DFT results

When an In atom (neighbours O at 2.09, 2.11, 2.14, 2.17 and 2.21 Å; nearest metal Zn at 3.12 Å; 5.17 Å from the defect) at an O vacancy (charge +1; the missing O was bonded to 1 In, 1 Ga and 1 Zn; nearest metals In at 1.9 Å, Zn at 2.1 Å, Ga at 2.3 Å, In at 3.0 Å and In at 3.4 Å) in amorphous InGaZnO4 is calculated with r2SCAN (remark: a learned potential made the glass; it may ionize in a larger cell; this form is never the stable one in HSE06), the atomic s spin population ρs in the PAW sphere is 0.004 electrons, the p-electron spin moment of the atom within its PAW sphere is 0.001 electrons and the local d spin magnetization in the PAW sphere is 0.001 electrons.